Calculations on SnS2 (P42/mnm) with MACE-MPA-0 (machine-learned potential) yield a frequency of the lowest Γ-point optical mode (negative values denote imaginary frequencies) of -49.65 cm^-1. With DFT-r2SCAN, we obtain for CaMg2Bi2 (P-3m1) (-1.5% uniaxial strain along [0001]) a frequency of the lowest Γ-point optical mode (negative values denote imaginary frequencies) of 59.50 cm^-1. With PET-MAD-S 1.6 (machine-learned potential), we obtain for orthorhombic Sc$_3$InAl$_2$N$_6$ (Amm2) a frequency of the lowest Γ-point optical mode (negative values denote imaginary frequencies) of -228.5 cm^-1. Calculations on monoclinic ordered Ta$_{0.25}$Nb$_{0.75}$P (C2) with PET-OMAD-S (machine-learned potential) yield a frequency of the lowest Γ-point optical mode (negative values denote imaginary frequencies) of 124.1 cm^-1. With SevenNet-l3i5 (machine-learned potential), we obtain for orthorhombic lutetium orthotantalate (Cmmm) a frequency of the lowest Γ-point optical mode (negative values denote imaginary frequencies) of -92.26 cm^-1. Calculations on cubic IrIn (Pm$\bar{3}$m) (biaxial ε$_∥$ = +3%, (001) plane) with PET-OMat-S (machine-learned potential) yield a frequency of the lowest Γ-point optical mode (negative values denote imaginary frequencies) of 137.6 cm^-1. Calculations on orthorhombic Au$_6$GaSb (Pmm2) with PET-OMAD-S (machine-learned potential) (remark: doubtful: it relaxed to a cell whose proportions differ from the given one's by over 8%) yield a frequency of the lowest Γ-point optical mode (negative values denote imaginary frequencies) of 24.39 cm^-1. Calculations on Y4Ga3AlN8 (P3m1) with PET-OMat-S (machine-learned potential) yield a frequency of the lowest Γ-point optical mode (negative values denote imaginary frequencies) of 31.64 cm^-1. Calculations on tetragonal LaLuAl$_2$O$_6$ (I$\bar{4}$2m) with SevenNet-l3i5 (machine-learned potential) yield a frequency of the lowest Γ-point optical mode (negative values denote imaginary frequencies) of -153.5 cm^-1. Calculations on hcp palladium (biaxial ε$_∥$ = -1%, (10$\bar{1}$0) plane) with EAM (force field) yield a frequency of the lowest Γ-point optical mode (negative values denote imaginary frequencies) of 84.89 cm^-1. With GFN1-xTB (tight binding), we obtain for hexagonal MoSSe (P$\bar{6}$m2) (applied [11$\bar{2}$0]–[1$\bar{1}$00] shear of +4.5%) a frequency of the lowest Γ-point optical mode (negative values denote imaginary frequencies) of 17.99 cm^-1. With PET-OMat-S (machine-learned potential), we obtain for tetragonal TiTa$_2$Co$_9$ (P4/mmm) a frequency of the lowest Γ-point optical mode (negative values denote imaginary frequencies) of 98.41 cm^-1.